Simulation summary

Cu8O8(NO3) (Fmm2)
functional: r2SCAN
volume per atom: 10 Å³/atom

MnSb2O6 (P321)
functional: r2SCAN+U
electron effective mass m*: 0.31 m₀

LiMnF4 (P21/c)
functional: r2SCAN+U
VB effective density of states at 300 K: 8e+19 per cm³
separation of the two highest valence bands in the VBM spin channel: 0.88 eV
energy separation between the spin-up and spin-down valence-band maxima: 2.08 eV

CsSnBr3 (P4/mbm)
functional: r2SCAN+rVV10
electron effective mass m*: 0.18 m₀